Computed values

r2SCAN+rVV10 gives CsHf16Si16Sb8Te8 (C2/m) a formation energy from the elements of -0.70 eV atom⁻¹. r2SCAN+rVV10 predicts that Ba40RuBi16O15 (I4mm) has a formation energy from the elements of -1.81 eV atom⁻¹.